DFT results

We ran HISS on a Ga vacancy with added H near the interface of amorphous SiO2 on amorphous InGaZnO4 (model 2) (2.4 Å into the a-InGaZnO4 from interface 1) (remark: one site in one model; the defect moves or rebonds away from this site; includes a wider rearrangement of the stack; not checked against measurements) and found that its energy released on binding a free H atom, with the defect in charge state 0 both before and after is 4.48 eV and its H binding energy with EF at the conduction band edge of a-InGaZnO4 (free-atom reference, positive = bound) is 3.27 eV.